{"compound": "In2AlN2As", "space_group": "Cm", "method": "PBEsol", "average volume per atom [Å³ per atom]": 16.8}
{"compound": "Al4As3Sb", "space_group": "R3m", "system": "+2% [0001] uniaxial strain", "method": "N12", "average volume per atom [Å³ per atom]": 24.1}